Computed values

La3AuGeSe7 (P63); r2SCAN+rVV10; magnitude of C_Q(Au) 462 MHz; highest Au NQR frequency 231 MHz
MgIrIn (Fddd); r²SCAN; magnitude of C_Q(Ir) 645 MHz; highest Ir NQR frequency 330 MHz